Calculated properties

With rev-vdW-DF2, we obtain for Ge2O5Sc2 (space group #164) a heat of formation of -2.3 eV per atom.
Calculations on ordered Fe2CoSi0.5Ge0.5 (space group #115) (+6.75% shear strain between [001] and [100]) with r2SCAN yield a mean density of states in a window of roughly ±0.2 eV centred on EF of 0.609 states/eV per atom, a spin polarization near the Fermi level of -29.64 %, a max. atomic spin moment ms of 2.823 μB, a strain-induced change in total energy of 23.87 meV per atom and a shear component of the stress tensor of 10.18 GPa.
Calculations on As5B2Ga2In (space group #44) with PBEsol (remark: doubtful: the gap is so narrow that the bands may be crossed or inverted) yield a computed lowest direct band-gap energy E_dir of 0.089 eV.
With MACE-MPA-0 (machine-learned potential), we obtain for O2Sb2Se (space group #71) an atomic volume of 21 Å^3/atom.
Calculations on Al5Cu4Pt (space group #123) with EAM (force field) yield an atomic volume of 15 Å^3/atom.
Calculations on Ca2NbN3 (space group C2/c) with PBEsol yield an atomic volume of 15 Å^3/atom.
With r2SCAN+rVV10, we obtain for AuCaMgSi2 (space group #119) an atomic volume of 19 Å^3/atom.
With r2SCAN+rVV10, we obtain for C5H6N2O5 (space group #2) (+2.4% biaxial strain in the (001) plane) (remark: doubtful) a me* of 5.87 m₀.
Calculations on Al2Mg3P4 (space group #15) with PBEsol yield a computed band gap Eg of 1.2 eV.
With PBEsol, we obtain for Co3Ni (space group #166) (-1.5% biaxial strain in the (0001) plane) a lattice constant a of 2.410 Å, a cell length c of 24.25 Å, a density of 9.614 g/cm^3, a mean NN distance of 2.410 Å, a d_min(Co–first shell) of 2.410 Å and a maximum first-shell bond length around cobalt of 2.462 Å.
With PBEsol, we obtain for GaRh6Ta (space group #123) a mean density of states in a window of roughly ±0.2 eV centred on EF of 0.738 states/eV per atom.
Calculations on Pd2Yb (space group #227) with TPSS yield a mean density of states in a window of roughly ±0.2 eV centred on EF of 0.623 states/eV per atom.
Calculations on ordered Hg0.125Cd0.375Zn0.5Te (space group #160) with GLLB-SC yield a hole effective mass (harmonic mean over directions) of 0.169 m₀.
Calculations on FeNi5 (space group #12) with EAM (force field) (remark: without LO-TO splitting) yield a top zone-centre optical mode of 314 cm^-1.
With SCAN, we obtain for GePdTi (space group #216) a hole effective mass (harmonic mean over directions) of 0.773 m₀.
With r2SCAN, we obtain for NiO3Sr (space group #186) (-1.5% biaxial strain in the (11-20) plane) an atomic volume of 12 Å^3/atom.